Computed values

Compound  Symmetry  Method  Result
Sr₇NbSi₂N₉  P2₁/m  DFT-r2SCAN  theoretical band gap 2.02 eV
PdIn10S10  Pbam  r2SCAN+rVV10  energy above hull 49 meV/atom; cohesive energy 3.60 eV/atom; density 5.21 g/cm³
Ba₄AgF₁₀  R-3m  DFT-r2SCAN  magnetisation 0.042 T
TlNiS  P2₁/c  r2SCAN+rVV10  resistivity times mean free path along worst axis 678 ×10⁻¹⁶ Ω m²
Ba₃Al₁₁  Immm  DFT-r2SCAN  colour CIELAB (L*) 84; colour CIELAB (a*) 0.00; colour CIELAB (b*) -1; colour CIELAB (C*) 1
SrCr₂(SeO₃)₄  P2/m  r2SCAN+U  bulk over shear modulus 1.66; longitudinal sound speed 5.01 km/s; transverse sound speed 2.90 km/s; mean sound speed 3.21 km/s; Debye temperature 397 K; minimum lattice thermal conductivity 1.0 W/(m K)
C₈H₆Cl₂Cu₂N₄  P2₁/c  r2SCAN+rVV10 shifted to the HSE06 gap  refractive index at long wavelengths 2.33; electronic permittivity 5.41; refractive index at 589 nm 2.18; birefringence at long wavelengths 0.782; birefringence at 589 nm 0.497; onset of direct absorption at 1 per μm 1.78 eV
FrK₂PdF₅  P4/mbm  r2SCAN shifted to the HSE06 gap  onset of direct absorption at 1 per μm 5.22 eV; theoretical onset above band gap 0.61 eV; onset of direct absorption at 10 per μm 7.18 eV; direct absorption at 589 nm 0.00 per μm; efficiency of an ideal solar cell 0.5 μm thick by direct absorption 0.0 %
Nb₆PtGe  Pm-3  DFT-r2SCAN  field gradient Vzz (Nb) -7.14 ×10²¹ V/m²; field gradient's asymmetry (Nb) 0.85; quadrupole coupling size (Nb) 55.3 MHz; highest NQR line (Nb) 8.65 MHz; field gradient Vzz (Pt) 0.00 ×10²¹ V/m²; field gradient Vzz (Ge) 0.00 ×10²¹ V/m²
Ba₂Mn₂TiSi₂O₉(PO₄)  P-1  r2SCAN+U  site moments (Ti) 0.04 μB
ScRu₄Sn₃  I4/mmm  DFT-r2SCAN  resistivity times mean free path along worst axis 28.2 ×10⁻¹⁶ Ω m²
RhSbO₄  Pnc2  DFT-r2SCAN  electron density of states mass 2.4 m_e; effective density of conduction states at 300 K 9.6e+19 per cm³; distance to the next conduction band 0.00 eV; hole mass 2.4 m_e; hole density of states mass 3.7 m_e; effective density of valence states at 300 K 1.8e+20 per cm³
Cs₃Pb₂Cl₇  I4/mmm  r2SCAN+rVV10 shifted to the HSE06 gap  refractive index at long wavelengths 1.84; electronic permittivity 3.39; refractive index at 589 nm 1.92; birefringence at long wavelengths 0.025; birefringence at 589 nm 0.050; Abbe number 13
NiPdZnIn  F-43m  DFT-r2SCAN  shear modulus 22.3 GPa; Young's modulus 63.6 GPa; Poisson ratio 0.43; density 9.77 g/cm³; hydrostatic bulk modulus 147 GPa; universal anisotropy index 17
Au2InGeTe4  I-4  r2SCAN+rVV10  width of hyperbolic range 0.09 eV; mean interband ε2 from 800 to 2500 nm 6.7
Cu₂HfTeSeS  C2/m  DFT-HSE06  theoretical least direct gap 1.23 eV; theoretical band gap with spin-orbit coupling 0.89 eV; theoretical least direct gap with spin-orbit coupling 1.15 eV
Bi₂HgO₄  C2/m  r2SCAN+rVV10  hole mass (at 10° from the normal to the bc plane) 0.95 m_e; hole mass (along b) 1.4 m_e; hole mass (at 10° from c) 1.5 m_e
SrPtAu₂In  Imm2  DFT-r2SCAN  electrons per atom (filled shells, Pt 5d) 9.3; band centre from the Fermi level (filled shells, Pt 5d) -2.81 eV; electrons per atom (filled shells, Au 5d) 9.7; band centre from the Fermi level (filled shells, Au 5d) -4.52 eV; electrons per atom (filled shells, In 5s) 1.4; band centre from the Fermi level (filled shells, In 5s) -5.60 eV
WMnRu2  Fm-3m  DFT-r2SCAN  reflectance (450 nm) 65 %; reflectance (550 nm) 62 %; reflectance (633 nm) 60 %; reflectance (650 nm) 60 %
KMgCoCl5  C2/c  r2SCAN+U+rVV10  theoretical least direct gap 3.77 eV
Fe3Ni2Pd2  Cmmm  DFT-r2SCAN  mean Bader charge (Fe) 0.56 e; mean Bader charge (Ni) -0.25 e; mean Bader charge (Pd) -0.58 e
Mn₂Rh  Pnma  DFT-r2SCAN  states at the Fermi level per eV per atom of its element (Mn 3d) 0.24; states at the Fermi level per eV per atom of its element (Rh 4d) 0.36
CaVNiP₂  I-4m2  DFT-r2SCAN  resistivity times mean free path along worst axis 33.8 ×10⁻¹⁶ Ω m²; spin polarisation of current 86 %
Mn2F7  C2/c  r2SCAN+U+rVV10  field gradient Vzz (Mn) 1.64 ×10²¹ V/m²; field gradient's asymmetry (Mn) 0.81; quadrupole coupling size (Mn) 13.1 MHz; highest NQR line (Mn) 3.57 MHz